Computed values

Q: What does r²SCAN give for YMg11Ni [C2/m]?
A: The energy of formation is -0.03 eV per atom.

Q: What does r²SCAN give for Sc6SbAs3P2 [C2/m]?
A: The energy of formation is -1.51 eV per atom.